Calculations on Ti$_{6}$SnPb (space group Pm$\bar{3}$) (superlattice with 1/1 periodicity) with rMS-RPBEl yield a computed electronic band gap of 0.0 eV.
With PET-OMat-S (machine-learned potential), we obtain for AgInTe$_{2}$ (space group Pmn2$_{1}$) a bulk elastic modulus of 34 GPa. In the lab, AgInTe2 (chalcopyrite, I-42d) shows a bulk modulus of 29.6 GPa.
Calculations on Pt$_{6}$SnPb (space group Fm$\bar{3}$m) (superlattice with 1/1 periodicity) with LAK yield a density of electronic states g(E) within roughly 0.4 eV on either side of the Fermi level of 0.338 states/eV per atom.
With HSE06, we obtain for ScInTeSe (space group Pm) (1 + 1 superlattice) a computed electronic band gap of 0.0 eV.
Calculations on D03 TaW$_{3}$ with OFR2 (remark: doubtful: it includes the strain energy of another functional's geometry) yield a formation enthalpy of -0.1 eV/atom.
Calculations on BaCaAg (space group Cmcm) with LDA (remark: doubtful: it includes the strain energy of another functional's geometry) yield a formation enthalpy of -0.1 eV/atom.
Calculations on PtAuAg2 (space group R-3m) (1 + 1 superlattice) with EAM (force field) yield a Hill-averaged shear modulus G$_{H}$ of 41.78 GPa, a VRH-averaged elastic modulus E of 115.1 GPa, a single-crystal elastic constant C11 of 260.2 GPa, a single-crystal elastic constant C12 of 148.8 GPa, a single-crystal elastic constant C13 of 107.5 GPa and a single-crystal elastic constant C33 of 189.8 GPa.
Calculations on RhAuCd2In2 (space group P4/mmm) (4 + 4 superlattice) with r²SCAN yield a mass density of 9.418 g/cm³, an average distance from each atom to its closest neighbor of 2.744 Å, a cell parameter a of 4.495 Å, a lattice parameter c of 26.33 Å, a mean interatomic distance between indium and its 10 nearest neighbouring atoms of 3.044 Å and a mean interatomic distance between cadmium and its 10 nearest neighbouring atoms of 3.045 Å.
Calculations on TiCoGe (space group Pnma) with rSCAN yield a density of electronic states g(E) within roughly 0.4 eV on either side of the Fermi level of 0.714 states/eV per atom.
Calculations on CsRbCd$_{2}$Sb$_{2}$ (space group P4mm) with HSEsol yield an atomic volume of 34 A^3/atom.
With LDA, we obtain for RuPtCoNi$_{2}$Al$_{3}$ (space group R3m) (superlattice with 1/1 periodicity) a net magnetic moment μ of 0.2 μB/atom.
With PBEsol+DMFT, we obtain for Gd2Ir3Rh3C2 (space group R-3m) (1 + 1 superlattice) a largest long-lived d-shell local moment in the paramagnetic state of 0.043 Bohr magnetons and a max. d-shell μ$_{inst}$ of 1.232 Bohr magnetons.
With SCAN+rVV10, we obtain for Cu$_{3}$Sn (space group P6$_{3}$/mmc) a density of electronic states g(E) within roughly 0.4 eV on either side of the Fermi level of 0.273 states/eV per atom.
Calculations on Ti$_{4}$V (space group I4/m) with PET-MAD-S 1.6 (machine-learned potential) (remark: doubtful: it relaxed to a cell whose proportions differ from the given one's by over 8%) yield a formation enthalpy of 0.1 eV/atom.
Calculations on MgSnSe$_{2}$ (space group P4/mmm) (superlattice with 1/1 periodicity) with GGA-PBEsol yield a mass density of 5.279 g/cm³, an average distance from each atom to its closest neighbor of 2.866 Å, a cell parameter a of 4.064 Å, a lattice parameter c of 5.732 Å, a mean interatomic distance between tin and its 6 nearest neighbouring atoms of 2.871 Å and a mean interatomic distance between magnesium and its 6 nearest neighbouring atoms of 2.871 Å.
With optPBE-vdW, we obtain for Pd$_{2}$Te (space group P6$_{3}$/mmc) a formation enthalpy of -0.2 eV/atom.